Formula; Symmetry; Case; Method; Remark; Equilibrium activation energy of diffusion by Hf vacancies, from its most stable site (Hf-rich) [eV]; Equilibrium activation energy of diffusion by Hf vacancies, from its most stable site (N-rich) [eV]
HfN (hafnium nitride); Fm-3m; Ta dissolved, rich limits set by the pure elements or spontaneous vacancies, ignoring other compounds; RPBE on r²SCAN geometries; the same calculation in r2SCAN missed its lab check; 5.01; 4.24